Calculated properties

Task: estimate the PBE+D3(BJ) result for Hf2ZrS5Te in Cm.
Answer: average interlayer spacing 6.018 Å

Task: estimate the PBE+D3(BJ) result for HfZrS₂Se₂ in P2/m, No. 10.
Answer: average interlayer spacing 5.937 Å

Task: estimate the r²SCAN+D3(BJ) result for WMoS₄ in Cm, No. 8.
Answer: average interlayer spacing 6.159 Å

Q: What does PBE+D3(BJ) give for HfZrSe₃Te in Pm, No. 6?
A: The average interlayer spacing is 6.260 Å.

Q: What does PBE+D3(BJ) give for W₂SSe₃ in C2/m, No. 12?
A: The average interlayer spacing is 6.329 Å.

Task: estimate the PBE+D3(BJ) result for AuCuO₄F₂ in C2, No. 5.
Answer: average interlayer spacing 3.729 Å

Q: What does PBE+D3(BJ) give for Sn₂S₃Se in Cm, No. 8?
A: The average interlayer spacing is 5.881 Å.

Task: estimate the PBE+D3(BJ) result for SnSSe in P21/m.
Answer: average interlayer spacing 5.926 Å

Q: What does PBE+D3(BJ) give for Ga₂TeSe in Cm, No. 8?
A: The average interlayer spacing is 7.181 Å.

Task: estimate the r²SCAN+D3(BJ) result for Sb₄SSe₂Te₃ in Cm, No. 8.
Answer: average interlayer spacing 9.956 Å

Q: What does PBE+D3(BJ) give for WMoTe₄ in Cm, No. 8?
A: The average interlayer spacing is 6.841 Å.

Task: estimate the r²SCAN+D3(BJ) result for HfPtS₄ in C2/m, No. 12.
Answer: average interlayer spacing 5.853 Å

Task: estimate the PBE+D3(BJ) result for WMoSe₄ in Cc, No. 9.
Answer: average interlayer spacing 6.352 Å

Task: estimate the PBE+D3(BJ) result for TaMoS₂Te₂ in Cm, No. 8.
Answer: average interlayer spacing 6.542 Å

Task: estimate the PBE+D3(BJ) result for NbWMoS6 in Cm.
Answer: average interlayer spacing 5.872 Å

Q: What does PBE+D3(BJ) give for Mo₃S₄Se₂ in Cm, No. 8?
A: The average interlayer spacing is 6.115 Å.

Task: estimate the r²SCAN+D3(BJ) result for InBr3 in C2/m.
Answer: average interlayer spacing 6.348 Å

Q: What does rev-vdW-DF2 give for MnFeCl₄ in C2/m, No. 12?
A: The average interlayer spacing is 5.807 Å.

Task: estimate the PBE+D3(BJ) result for HfVS₄ in P2/m, No. 10.
Answer: average interlayer spacing 5.586 Å

Task: estimate the PBE+D3(BJ) result for Bi₂Sb₂S₃Te₃ in Cm, No. 8.
Answer: average interlayer spacing 9.629 Å

Q: What does PBE+D3(BJ) give for In₃AlGa₂S₃Se₃ in Cm, No. 8?
A: The average interlayer spacing is 8.046 Å.

Task: estimate the PBE+D3(BJ) result for In₄TeSe₂S in Pm, No. 6.
Answer: average interlayer spacing 8.466 Å

Task: estimate the PBE+D3(BJ) result for WVS₄ in C2/m, No. 12.
Answer: average interlayer spacing 5.898 Å

Q: What does PBE+D3(BJ) give for HfS₃ in P2₁/m, No. 11?
A: The average interlayer spacing is 8.806 Å.

Task: estimate the PBE+D3(BJ) result for HfZrSe₂Te₂ in Pm, No. 6.
Answer: average interlayer spacing 6.347 Å

Task: estimate the PBE+D3(BJ) result for NaBiCl₄ in C2/m, No. 12.
Answer: average interlayer spacing 5.762 Å

Task: estimate the PBE+D3(BJ) result for TaSn2S3Se3 in Cm.
Answer: average interlayer spacing 5.841 Å